Calculated properties

Within HSE06 with spin–orbit coupling, Ag5(AsO4)F2 (Amm2) is found to have a undoped carriers of each sign (600 K) of 1.5e+15 per cm³ and a undoped carriers of each sign (900 K) of 1.1e+17 per cm³.

Within HSE06 with spin–orbit coupling, orthorhombic ZnSb (Pbca) is found to have a undoped carriers of each sign (300 K) of 1.6e+14 per cm³, a undoped carriers of each sign (600 K) of 1.2e+17 per cm³ and a undoped carriers of each sign (900 K) of 1.6e+18 per cm³.

NaCuTiS3 (Pnma) was studied in r2SCAN with spin–orbit coupling (remark: The undoped crystal's own electrons and holes change the coefficient by 10 μV/K or more up to 10¹⁸ per cm³ at 300 K, up to 10²⁰ at 600 K and up to 10²⁰ at 900 K, and the second set's often at heavier doping and lower temperature too. Those values hang on the gap, and on giving electrons and holes the same relaxation time. r2SCAN usually makes a gap too narrow. HSE06 gives these bands a gap of 0.96 eV), where its undoped carriers of each sign (300 K) equals 4.6e+17 per cm³, its undoped carriers of each sign (600 K) equals 1.8e+19 per cm³ and its undoped carriers of each sign (900 K) equals 7.4e+19 per cm³.

Within HSE06 with spin–orbit coupling, La$_4$N$_2$Te$_2$Se (C2/m) is found to have a undoped carriers of each sign (600 K) of 8.7e+14 per cm³ and a undoped carriers of each sign (900 K) of 8.9e+16 per cm³.